[r²SCAN] amorphous Fe69B26Ta5 (remark: a learned potential made the glass): specific mass = 8.05 g/cm3